Computed values

| compound | symmetry | theory | formation energy [eV/atom] |
|---|---|---|---|
| Sr<sub>2</sub>Ni<sub>7</sub>F<sub>18</sub> | P-1 | PBE+U | -2.74 |